Calculated properties

| Compound | Space group | Case | Theory | Remark | Result |
|---|---|---|---|---|---|
| β-Si3N4(0001) with 6.0 NH2 and 6.0 NH per nm² | - | Cl atom (in ClH3NSi; bonded to Si) of the adsorbed product of the step N-SiHCl2* + NH3 → N-SiHCl(NH2)* + HCl (earlier: SiHCl3 binds at N-H and loses Cl as HCl), coverage 0.67 per nm² | PBEsol ΔSCF on r2SCAN+rVV10 geometries | its lab check passed, but had no case like this; the product may have lower forms | binding energy E_b of the chlorine 2p3/2 level with respect to the vacuum level of the surface without adsorbates (calibrated to one measured line) 203.99 eV |
| aqueous conversion of [Hf(C2H4NO2)(OH)5]²⁻ (pentagonal bipyramidal, singlet, ligand bound by 1 amine N and 1 carboxyl O) to [Hf(C2H4NO2)(OH)5]²⁻ (octahedral, singlet, ligand bound by 1 amine N) | - | ligand, in any protonation state: glycinate | LC-ωPBE-D3(BJ)/SMD//B3LYP-D4 with no outer waters | not checked against measurements | ΔG⦵ at 25 °C 5.6 kJ/mol |
| monoclinic hafnium oxide | - | hafnium-site silicon (Si_Hf), net charge 0 e | r2SCAN | such values missed their lab check, which had only other elements | initial-state Hf 4f BE shift vs. pristine bulk (one atom, 3.0 Å from defect center) 0.30 eV; initial-state Hf 4f BE shift vs. pristine bulk (one atom, 3.4 Å from defect center) -0.12 eV; initial-state Hf 4f BE shift vs. pristine bulk (one atom, 3.5 Å from defect center) 0.16 eV; initial-state Hf 4f BE shift vs. pristine bulk (one atom at 3.6 Å from the defect center, lower-valued of 2 distinct environments there) 0.10 eV; Hf 4f BE(defective) − BE(pristine), initial state only, single atom, higher-valued of 2 kinds of site at 3.6 Å from the defect centre 0.30 eV; initial-state Hf 4f BE shift vs. pristine bulk (one atom, 3.8 Å from defect center) -0.36 eV |
| clean Ru(0001) | - | C atom (in C13H17HfO; bonded to 3 C and Hf; one of 2 alike) of reacted Hf(MeCp)2Me(OMe) (split into C13H17HfO (on Ru) and CH3 (on Ru)), surface coverage 0.63 nm⁻² | RPBE ΔSCF on r2SCAN+rVV10 geometries | its lab check passed, but had no case like this; other products may be lower | C 1s core-level binding energy (CLBE, Fermi-level reference, aligned to one measured peak) 284.68 eV |
| IGZO | P2/m | gallium–oxygen divacancy (V_Ga–V_O), Ga and Zn ordered in rows, charge 0, spin 1/2, on the O site with 2 Ga and 2 Zn at a mean 1.99 Å, about C1 symmetry, nucleus: In with 6 O at 2.10 to 2.26 Å, 4.75 Å from the atom with the most spin | PBEsol on HSE06 geometries | the isotropic part lacks core polarization | A_iso(¹¹⁵In) -24.1 MHz; anisotropic ¹¹⁵In hyperfine interaction constant b (A∥ = a + 2b) 0.75 MHz |
| conversion of Al(CH3)* + H* to Al* + CH4* over the rhodium (211) surface | - | - | r2SCAN+rVV10//rev-vdW-DF2 | this method puts whole depositions too far uphill; the slab's lower magnetic state isn't used | reaction energy with each species adsorbed separately 0.24 eV |
| amorphous indium gallium zinc oxide with an atomic ratio of In:Ga:Zn = 4:2:3 | - | In atom (bonded to 5 O at 1.99 to 2.31 Å), non-defective cell, melt-quench realization 5 | r2SCAN with semicore states | such values missed their lab check, which had only other elements; a learned potential made the glass | QCC C_Q for In-115 -234 MHz |
| zinc selenide | F-43m | (111) intrinsic stacking fault | HSE06 on r2SCAN geometries | the same calculation in r2SCAN missed its lab check | planar fault energy 13.2 mJ/m² |
| interstitial C at the (112)[1-10] symmetric tilt grain boundary in θ-CuAl2 | - | one solute atom per 0.83 nm² | RPBE | not checked against measurements | segregation energy of the most favorable segregation site, with respect to an interstitial site in bulk CuAl2 (negative for binding) -0.28 eV |
| Al-terminated Os2Al3-type Ru2Al3(101) with a flat, clean surface | - | cut with its top layer 0.60 Å above the next (Ru) layer, primitive surface cell | r2SCAN + Boltzmann transport | this method missed its lab check on pure metals | 1 − p, with p the Fuchs specularity parameter (0 for specular reflection) 0.902; ⟨Δρ·d⟩ per surface, average over current directions, thick film 40.46 μΩ cm nm; surface-scattering contribution to the resistivity–thickness product per surface, thick-film limit, current along [010] 5.02 μΩ cm nm; surface-scattering contribution to the resistivity–thickness product per surface, thick-film limit, current along [10-1] 75.85 μΩ cm nm; 1 - p, unrelaxed (0 for a specular surface) 0.872; Δρ·d per surface, thick-film limit, p = 0 44.86 μΩ cm nm |
| CoCp(CO)2 adsorbed on Si(100)-(2×1), with one H on each dimer atom | - | adsorbed as the whole molecule, 0.85 per square nanometre | ωB97M-V//r2SCAN+rVV10 | not checked against measurements | adsorption energy, negative when adsorption is favourable -0.50 eV |
| Br in place of one Co atom 3.8 Å below the Si-terminated CoSi2(111) surface | - | - | rev-vdW-DF2 | this method missed its lab check on pure metals; the thin clean slab is slightly more stable with its upper planes slid | substitution energy with Br referenced to HBr(g) − ½ H2(g) and Co to ferromagnetic bulk Co 3.91 eV |